Zn3Se2Te in C222, No. 21 by PET-OMat-S+D3(BJ) (machine-learned potential) → lowest optical phonon at the zone centre (negative if imaginary) 49.27 cm⁻¹, mean lattice thermal conductivity at 300 K 4.164 W/(m K), mean lattice thermal conductivity at 300 K with a single isotope of each element 4.226 W/(m K)
Si5C3 in R3m, No. 160, -2% uniaxial deformation along [0001] by non-SCC DFTB (tight binding) (remark: doubtful: it relaxed to a cell whose proportions differ from the given one's by over 8%; without LO-TO splitting) → highest zone-center phonon 1072 cm⁻¹
Al3GaAsSb3 in R3m, No. 160, +1.5% uniaxial deformation along [1-100] by r2SCAN → mean transverse strain -0.345 %
ZnMg3O4 in Pmmm, No. 47 by HSE06 → computed band gap 4.86 eV
PdPt4Cr in Pmmm, No. 47 by BLYP → density of states within about 0.4 eV of the Fermi level 1.280 states/eV per atom, spin polarisation near the Fermi level 28.69 %, largest spin moment on one atom 2.399 μB
SrIr2As2 in I4/mmm by PBEsol → volume 19.6 Å³ per atom
V6SnGe in Pm-3 by PET-OMat-S (machine-learned potential) → shear modulus (Hill average) 37.31 GPa, Young's modulus (Hill average) 103.4 GPa, highest zone-centre vibration of the computed cell 258.9 cm⁻¹, energy of mixing from V3Sn and V3Ge in the Pm-3n structure 17.47 meV/atom, Poisson's ratio (Hill average) 0.386, longitudinal speed of sound in a polycrystal 5.307 km/s
Sc3AsS2Se4 in Cm, +2.25% uniaxial strain along [010], other dimensions held by MACE-MPA-0+D3(BJ) (machine-learned potential) → energy relative to the unstrained cell 3.644 meV/atom, uniaxial stress, positive in tension 2.325 GPa